Simulation summary

Within LDA, zinc-doped Hf0.5Zr0.5O2 in the polar Pca2_1 phase, Zn on 3.12% of cation sites with compensating V_O on 1.56% of O sites (in-plane lattice fixed to the polar phase's (111) plane at -2% biaxial strain, most stable orientation of this phase, one Zr16Hf15ZnO63 special quasirandom structure) (remark: not checked against measurements) is found to have a shortest cell edge in the pseudocubic setting of 4.968 angstrom, a pseudocubic lattice parameter b_pc, with a_pc ≤ b_pc ≤ c_pc of 4.994 angstrom and a maximum pseudocubic lattice parameter of 5.149 angstrom.
Be-doped antipolar orthorhombic Pbca HfO2 with 3.12% Be on the cation sites and 1.56% charge-compensating O vacancies on the O sites (in-plane lattice fixed to the polar phase's (001) plane at +2% biaxial strain, most stable orientation of this phase, one Hf31BeO63 special quasirandom structure) was studied in LDA (remark: not checked against measurements), where its shortest cell edge in the pseudocubic setting equals 4.873 angstrom, its pseudocubic lattice parameter b_pc, with a_pc ≤ b_pc ≤ c_pc equals 5.092 angstrom and its maximum pseudocubic lattice parameter equals 5.286 angstrom.
Within r²SCAN, P42/nmc tetragonal Hf0.5Zr0.5O2 containing 6.25% magnesium and 12.5% tantalum on the metal sites (zero external stress, random alloy modelled by one Hf13Zr13Ta4Mg2O64 SQS) (remark: not checked against measurements; the tetragonal cell is distorted, and is tetragonal only on average) is found to have a shortest cell edge in the pseudocubic setting of 5.052 angstrom, a pseudocubic lattice parameter b_pc, with a_pc ≤ b_pc ≤ c_pc of 5.068 angstrom and a maximum pseudocubic lattice parameter of 5.210 angstrom.
Within r²SCAN, Ca-doped antipolar orthorhombic Pbca HfO2 with 6.25% Ca on the cation sites and 3.12% charge-compensating O vacancies on the O sites (in-plane lattice fixed to the polar phase's (001) plane at 0% biaxial strain, most stable orientation of this phase, one Hf30Ca2O62 special quasirandom structure) (remark: not checked against measurements) is found to have a shortest cell edge in the pseudocubic setting of 5.034 angstrom, a pseudocubic lattice parameter b_pc, with a_pc ≤ b_pc ≤ c_pc of 5.089 angstrom and a maximum pseudocubic lattice parameter of 5.257 angstrom.
scandium- and fluorine-doped tetragonal Hf0.5Zr0.5O2 (space group P42/nmc) with Sc on 3.12% of the cation sites and F on 1.56% of the anion sites (zero external stress, random alloy modelled by one Zr16Hf15ScO63F SQS) was studied in r2SCAN+rVV10 (remark: not checked against measurements), where its shortest cell edge in the pseudocubic setting equals 5.066 angstrom, its pseudocubic lattice parameter b_pc, with a_pc ≤ b_pc ≤ c_pc equals 5.066 angstrom and its maximum pseudocubic lattice parameter equals 5.188 angstrom.
Within r2SCAN+rVV10, Al/Ta co-substituted Pca2₁ ZrO2 (Al on 6.25% of cation sites, Ta on 6.25% of cation sites) (in-plane lattice fixed to the polar phase's (001) plane at +2% biaxial strain, most stable orientation of this phase, one Zr28Al2Ta2O64 special quasirandom structure) (remark: not checked against measurements) is found to have a shortest cell edge in the pseudocubic setting of 4.973 angstrom, a pseudocubic lattice parameter b_pc, with a_pc ≤ b_pc ≤ c_pc of 5.120 angstrom and a maximum pseudocubic lattice parameter of 5.378 angstrom.
Within r²SCAN, Sn-doped polar orthorhombic ZrO2 (Pca2₁) with Sn on 6.25% of cation sites (in-plane lattice fixed to the polar phase's (001) plane at +2% biaxial strain, most stable orientation of this phase, one Zr30Sn2O64 special quasirandom structure) (remark: not checked against measurements) is found to have a shortest cell edge in the pseudocubic setting of 5.021 angstrom, a pseudocubic lattice parameter b_pc, with a_pc ≤ b_pc ≤ c_pc of 5.169 angstrom and a maximum pseudocubic lattice parameter of 5.403 angstrom.
Mg-doped m-HfO2 (P21/c), 6.25 cat% Mg, with 3.12% compensating O vacancies (in-plane lattice fixed to the polar phase's (001) plane at -2% biaxial strain, most stable orientation of this phase, one Hf30Mg2O62 special quasirandom structure) was studied in r²SCAN (remark: not checked against measurements), where its shortest cell edge in the pseudocubic setting equals 4.934 angstrom, its pseudocubic lattice parameter b_pc, with a_pc ≤ b_pc ≤ c_pc equals 5.116 angstrom and its maximum pseudocubic lattice parameter equals 5.362 angstrom.